Calculated properties

monoclinic HfO2 in P2_1/c, substitutional carbon impurity at the oxygen site complexed with a substitutional yttrium impurity at the hafnium site (CO–YHf), charge 0, spin 1/2, on the O site with 3 Hf at a mean 2.08 Å, about C1 symmetry, nucleus: Hf with 6 O at 2.07 to 2.27 Å and 1 C at 2.23 Å, 2.23 Å from the atom with the most spin by r2SCAN on HSE06 geometries => ∫(ρ↑ − ρ↓) dV over the atom's Voronoi cell 0.010 electrons
amorphous Ga-Zn oxide (Ga:Zn = 1:5), O atom (bonded to 1 Ga and 2 Zn; 2.98 Å from the defect) at an O vacancy (charge 0; the missing O was bonded to 1 Ga and 2 Zn; nearest metals Zn at 1.6 Å, Zn at 1.6 Å, Ga at 1.6 Å, Zn at 3.2 Å and Zn at 3.4 Å) by LAK on r2SCAN geometries (remark: such values missed their lab check; a learned potential made the glass) => ¹⁷O quadrupole coupling constant (C_Q) 4.53 MHz
Si(100)-(2×1), with one F on each dimer atom, one impact of a neutral 25 eV Xe atom, incident along the normal, aimed at a point 0.1 Å from the highest Si atom, on a line that passes 0.59 Å from F 1.5 Å above the top and 0.10 Å from Si at the top, slab at 0 K, at the moment of the greatest force on the projectile by PBEsol on r2SCAN geometries (remark: not checked against measurements; one trajectory, not a mean) => potential energy U, with U = 0 for the slab at rest and the projectile infinitely far away 4.02 eV
wurtzite AlN in P63mc, Si on Al's site next to a vacancy of N, net spin 1 μB at charge +3 and 0 μB at charge +2, in a metastable form at charge +3 by HSE06 (remark: one charge is never the lowest (negative U); the pair isn't bound at some charges; such energies were too low in their lab check) => vertical emission energy for recombination of a conduction band electron with the defect in charge state +3 3.97 eV, vertical optical transition energy for hole ionization at q = +3 1.63 eV
Os-Al compound OsAl in Pm-3m, vacancy-mediated migration of cobalt, Al-site substitutional–vacancy pair, vacancy also on the Al site by optB86b-vdW on r2SCAN geometries (remark: in the lowest pair an atom of Os has filled the Al vacancy and left its own site empty) => magnetic moment of the cobalt atom in the minimum-energy configuration 0.39 μB
Mg impurity at the Σ9 (114)[1-10] symmetric tilt grain boundary in face-centered cubic Rh, Rh substitutional site, 0.7 Å off the boundary plane, 1 solute/1.23 nm² by r2SCAN (remark: this method missed its lab check) => E_seg vs. substitutional solute in bulk Rh (E_seg < 0: segregation favored) -0.10 eV
amorphous SiO2 with 4.1 OH per nm², band of the Hf-O stretch of OH bonded to Hf (the higher in wavenumber of 2 such; one mode per cell) at the reacting site after the step O-H* + O-Hf(OH)3* → (O)2Hf(OH)2* + H2O (earlier: HfCl4 binds at O-H and loses Cl as HCl, then H2O replaces the grafted group's Cl with OH, releasing HCl (three times)), 1.5 nm² cell by PBEsol (remark: not checked against measurements; one small patch, and a learned potential made the glass; the product may have lower forms) => infrared band strength per cell for out-of-plane polarisation 81 km/mol
slab model of the orthorhombic Pca21 HfO2 (001) surface (free-standing, 6 cation layers), P ∥ c, 1×2 lateral cell, 2 OH⁻ on the positive end and 2 H⁺ on the negative end, 1 Hf replaced by La with 1 H_i per 52 Å² cell, dopants in cation layer 1 counted from the positive face by r2SCAN+rVV10 (remark: not checked against measurements; includes a lasting rearrangement of the host) => mean change on doping in the bond vectors of cation layer 1, counted from the polarization's positive face 0.32 Å, mean change on doping in the bond vectors of cation layer 2, counted from the polarization's positive face 0.16 Å, mean change on doping in the bond vectors of cation layer 3, counted from the polarization's positive face 0.05 Å, mean change on doping in the bond vectors of cation layer 4, counted from the polarization's positive face 0.02 Å, mean change on doping in the bond vectors of cation layer 5, counted from the polarization's positive face 0.01 Å, mean change on doping in the bond vectors of cation layer 6, counted from the polarization's positive face 0.00 Å
magnesium oxide (MgO), substitutional aluminum impurity at the magnesium site complexed with a substitutional nitrogen impurity at the oxygen site (AlMg–NO), charge +1, spin 1/2, about C2v symmetry, nucleus: Mg with 5 O at 2.05 to 2.13 Å and 1 N at 2.16 Å, 2.16 Å from the atom with the most spin, mean of 4 alike by DD-PBE0 on HSE06 geometries (remark: the isotropic part lacks core polarization) => isotropic hyperfine constant a(²⁵Mg) -1.13 MHz, ²⁵Mg axial hyperfine parameter b (A∥ = a + 2b) -1.10 MHz
pre-reactive complex in the gas-phase insertion reaction of TaBr5 with GeH2 to give Ta(GeH2Br)Br4, spin singlet by ωB97X-D3(BJ) => interatomic distance R(Ta-Br) for the bond cleaved during the reaction 2.63 Å, MBO of the Ta–Br bond that breaks in the reaction 0.68, Ta–Ge distance (bond formed in the reaction) 3.23 Å, MBO(Ta–Ge) for the bond formed during the reaction 0.23, Ge–Br distance (bond formed in the reaction) 2.52 Å, MBO(Ge–Br) for the bond formed during the reaction 0.58
diffusion of the pair of substitutional Sn and a vacancy on Ni sites along the Σ5 (310)[001] symmetric tilt grain boundary in CsCl-type NiAl by PBEsol (remark: not checked against measurements) => point-defect segregation energy from bulk NiAl (negative if exothermic) -2.83 eV
gaseous Al(iBu)2, name: diisobutylaluminium by G0W0@ωB97X-D3(BJ)//ωB97X-D3(BJ) (remark: not checked against measurements) => ionization energy of occupied level 13, counted from the highest, degenerate levels grouped 15.0 eV, ionization energy of occupied level 14, counted from the highest, degenerate levels grouped 15.7 eV, ionization energy of occupied level 15, counted from the highest, degenerate levels grouped 18.6 eV, ionization energy of occupied level 16, counted from the highest, degenerate levels grouped 21.5 eV, ionization energy of occupied level 17, counted from the highest, degenerate levels grouped 22.2 eV, ionization energy of occupied level 18, counted from the highest, degenerate levels grouped 25.2 eV
tetragonal KNbO3(001) thin film (space group P4mm) with silver (001) top and bottom electrodes shorted together, 17 cation planes thick, ending in NbO2, fcc Ag strained to fit the film, started as one domain, polarity named as it started by LDA on r2SCAN+rVV10 geometries (remark: the same calculation in HSE06 missed its lab check; the film split into two opposed domains, so its polarization and field are only means; sensitive to the k-mesh; carriers spilled into the film in r2SCAN+rVV10, so barriers and fields reflect a pinned band edge, not the interface; rough, as the potential in the film isn't linear) => n-type Schottky barrier with polarisation pointing away from the interface -0.51 eV, Schottky barrier for electrons ΦBn (P toward the contact) -0.46 eV, hole barrier height for polarization directed away from the interface 1.99 eV, φBp at the interface where P points from the film into the electrode 1.95 eV
low-density a-InGaZnO4 model with ρ = 5.24 g·cm⁻³, Ga atom (with a share of the trapped electrons; neighbours O at 1.85, 1.93 and 1.98 Å; nearest metal Ga at 2.55 Å; 1.46 Å from the defect) at an O vacancy (charge 0; the missing O was bonded to 2 Ga and 1 Zn; nearest metals Ga at 1.3 Å, Ga at 1.5 Å, Zn at 3.1 Å, Ga at 3.9 Å and In at 3.9 Å) by LAK on r2SCAN geometries (remark: such values missed their lab check; a learned potential made the glass) => quadrupole interaction constant C_Q of the ⁷¹Ga nucleus -27.5 MHz, asymmetry parameter η of the electric field gradient tensor 0.63
vanadium aluminum carbide (V2AlC) in P6_3/mmc, substitutional tin impurity at the vanadium site (Sn_V) by RPBE on r2SCAN geometries (remark: not checked against measurements) => defect formation energy of dissolved Sn, chemical potentials fixed by bulk Sn and bulk V 4.30 eV
CH3* on RuAl(100) (Al-terminated) with 5.6 Cl per nm² pre-adsorbed, 1.07 nm² surface supercell by optB88-vdW//rev-vdW-DF2 (remark: the same calculation in rev-vdW-DF2 missed its lab check on clean surfaces; the search may have missed a lower arrangement of the layer) => E_ads (negative if bound) -2.16 eV, adsorption energy relative to that on the clean surface (positive = destabilized) 0.22 eV
vanadium nitride (V2N) in P-31m, diffusion of interstitial carbon, the diffusing carbon pushes a host nitrogen atom off its site and takes its place along the way by r2SCAN (remark: not checked against measurements; the lowest interstitial has a host atom off its site, which may take a high barrier to reach; in the undisturbed crystal it would dissolve less, bind to vacancies more strongly and perhaps move faster) => activation barrier for 3D migration neglecting zero-point vibrational energy 2.72 eV, ZPE-corrected migration barrier for 3D diffusion 2.69 eV
reaction Ni(Cp)* → Ni(cyclo[CCHCHCHCH])* + H* on Ni-terminated δ-Ni2Si(100) (axes b < a < c) by harmonic transition-state theory on RPBE//rev-vdW-DF2 (remark: an adsorbate's ring lies on the surface, and has nearly left its metal) => log10 of the site-normalized backward rate constant in s⁻¹ at unit coverages, 300 °C 10.5
H2O adsorbed on Mo(321) precovered with 10.8 F per nm², 1.11 nm² cell by rev-vdW-DF2 => d(O–H) in the adsorbate 0.97 Å
NH2/NH-terminated β-Si3N4(0001) (6.0 NH2 nm⁻², 6.0 NH nm⁻²), band of the twist of CH2 bonded to two C (mixed with the twist of CH2 bonded to C and Si; one mode per cell) at the reacting site after the step N-H* + Si(nPr)(OMe)3 → N-Si(nPr)(OMe)2* + MeOH, 1.5 nm² supercell by rev-vdW-DF2 (remark: not checked against measurements; the product may have lower forms) => infrared band strength per cell for out-of-plane polarisation 0.1 km/mol
substitutional N on the Si sublattice with added H, close to the interface of SiO2 on Si(001) (model 3), at a depth of 7.3 Å in the Si from interface 1 by HSE06 (remark: one site in one model; not checked against measurements) => energy released on binding a free H atom, with the defect in charge state +1 both before and after 2.27 eV
bare Pt(111), ordered monolayer of the sulfonic acid C6H6O3S (R-SO3H → RSO3* + ½ H2, R = phenyl), 3.75 molecules per nm², 1 per cell by rev-vdW-DF2 (remark: not checked against measurements; includes a rearrangement of the surface) => per-molecule reaction energy ΔEr (from the uncoated surface and gaseous reactant, ΔEr < 0 favorable) -0.66 eV, SAM formation energy per area vs the unfunctionalized surface and gas-phase precursor (favorable when negative) -2.5 eV/nm²
(-111)-oriented monoclinic ZrO2 after surface hydroxylation (4.5 × 10¹⁴ OH/cm² in bridging sites), surface Zr atom (bonded to 6 O, and to O of the adsorbate; 1.3 Å below the adsorbate-free surface's top heavy atom) beside reacted SOCl2 (split into OS (on O and Zr), HCl (with H from the slab, on Zr) and Cl (on Zr)), surface coverage 0.75 nm⁻² by r2SCAN on r2SCAN+rVV10 geometries (remark: other products may be lower) => initial-state Bader charge of Zr (no core hole) 2.66 e, Q_Bader of Zr (final state, incl. core-hole charge) 2.71 e
Ge at the Σ5 (001) twist grain boundary in fcc Cu, area per solute atom of 0.64 nm² by RPBE (remark: the same calculation in r2SCAN missed its lab check) => impurity segregation energy from substitutional solution in bulk copper, energetically most favourable site (negative if bound) -0.21 eV
amorphous SiOₓ with x = 1.5 (modelled as Si44O66), reaction Si-O + H2 → Si-H + H-O of one molecule with one Si-O bond, at one 1.62 Å bond picked as typical, with the attacked Si bonded to 3 O and 1 Si, and the leaving O to 2 Si at an angle of 148° to the bond by r2SCAN+rVV10 (remark: not checked against measurements; the glass is a bond-switching model) => energy of the pre-reaction complex relative to the gas-phase molecule and the bare glass -0.05 eV
amorphous In-Zn oxide (In:Zn = 2:1), O atom (bonded to 1 In and 3 Zn; 2.74 Å from the defect) at interstitial H (charge -1; as H on metal; nearest metals In at 1.9 Å, In at 2.0 Å, In at 2.2 Å, In at 3.0 Å and Zn at 3.3 Å) by HSE06 on r2SCAN geometries (remark: such values missed their lab check; a learned potential made the glass; usually not the lowest form at this charge; includes a lasting rearrangement of the glass) => ¹⁷O quadrupole coupling constant (C_Q) -2.04 MHz
Ti replacing Ga near the interface of an amorphous HfO2 layer on amorphous InGa3Zn2O8, 0.5 Å from interface 2 in a-InGa3Zn2O8, coordinated by 4 O by TASK (remark: one site in one model; shallow levels aren't counted; includes a wider rearrangement of the stack) => thermodynamically stable charge state for all Fermi levels in the gap of amorphous InGa3Zn2O8 1 e
B interstitial at the metastable configuration of the coincidence-lattice interface between Al-terminated θ-CuAl2(001) and Ta-terminated WC-type TaN(0001), most stable interstitial site that displaces no host atom, one solute atom per 1.08 nm², matched at 3:15 surface cells, rotated by 15°, TaN strained by 0.1% and -3.7% by r2SCAN (remark: not checked against measurements; an idealized interface, with no sites tried inside the TaN; the clean interface may be only metastable) => ΔE_seg (bulk interstitial reference in CuAl2, negative = segregation favored) -0.59 eV
amorphous indium zinc oxide with an atomic In:Zn ratio of 1:2, O atom (bonded to 2 In and 2 Zn; 2.85 Å from the defect) at an O vacancy holding one H (charge +1; as H on metal; the missing O was bonded to 5 Zn; nearest metals Zn at 1.9 Å, Zn at 2.0 Å, Zn at 2.1 Å, Zn at 2.4 Å and Zn at 2.5 Å) by LAK on r2SCAN geometries (remark: such values missed their lab check; a learned potential made the glass) => ¹⁷O quadrupole coupling constant (C_Q) -1.67 MHz
a-Ga-Zn-O (Ga:Zn = 2:1) containing an O_i defect, site-averaged by HSE06 (relaxed in HSE06) (remark: a learned potential made the glass; not checked against measurements; it may sooner change its charge at most sites; a lower hop is often missed) => lowest single-hop barrier (charge 0, the O-O bond passes to another pair of O) 1.39 eV
Si0.5Ge0.5(100)-(2×1) surface, each dimer atom capped by one Cl, etch step (*Ge)2(*GeCl)SiCl + Cl(g) → (*Ge)(*GeCl)SiCl2 + *Ge• (Cl• breaking the Si-Ge back bond, from the Si side), one Si at the site coordinated before the step to Cl at 2.04 Å and Ge at 2.38, 2.39 and 2.46 Å, 1.22 nm² simulation cell by rev-vdW-DF2//r2SCAN+rVV10 (remark: not checked against measurements; one random arrangement of the alloy; without the halogen atom's spin-orbit coupling) => pre-reaction adsorption energy, negative for a bound state -0.44 eV
a-InGaZnO (In:Ga:Zn = 5:1:6), O atom (bonded to 2 In and 2 Zn at 2.02 to 2.23 Å), quenched sample no. 7, free of defects by r2SCAN with semicore states (remark: such values missed their lab check; a learned potential made the glass) => ¹⁷O quadrupole coupling constant (C_Q) 3.56 MHz